First-principles data

Pt(111) (clean surface), surface Pt atom (bonded to 9 Pt, and to As of the adsorbate; 0.1 Å above the adsorbate-free surface's top heavy atom; one of 2 alike) beside reacted AsH3 (split into As (on Pt) and 3 × H (on Pt)), surface concentration Γ = 0.94 nm⁻² / r2SCAN ΔSCF on r2SCAN+rVV10 geometries (remark: its lab check passed, but had no case like this; other products may be lower) / BE(Pt 4f7/2) relative to the Fermi edge with single-line experimental calibration 71.40 eV / Pt 4f7/2 chemical shift referenced to the substrate's own Pt 4f7/2 line 0.34 eV / ΔBE_initial(Pt 4f7/2) vs. substrate peak 0.03 eV / final-state relaxation term in BE(Pt 4f7/2) − BE(substrate Pt 4f7/2) 0.31 eV